1. hexagonal ordered NaTa0.5Nb0.5SeS (#187): HSE06 net spin moment 0.0 Bohr magnetons per atom
2. BaLaLuReSiO3 (P4/nmm): r2SCAN net spin moment 0.0 Bohr magnetons per atom